Simulation summary

Task: estimate the the study of a defect (r2SCAN, against HSE06's band edges) result for phosphorus incorporated on the sulfur sublattice in Mg2BeS3 in No. 36.
Answer: defect formation energy E_f (EF at midgap, most favorable chemical potentials) 1.11 eV

Task: estimate the r²SCAN result for Ag2Ge13O24 in No. 14.
Answer: average volume per atom 10.5 Å³/atom

Q: What does a learned potential (on structures that it relaxed and DFT didn't) give for LaNb3O9 in No. 12 (ion: O, by: vacancy, directions: 1)?
A: The diffusion barrier of oxygen vacancies along the easiest route, computed with a machine-learning force field (MLFF) is 0.97 eV.

Task: estimate the r²SCAN result for PbSc4Hf2O12 in No. 1.
Answer: average volume per atom 11.8 Å³/atom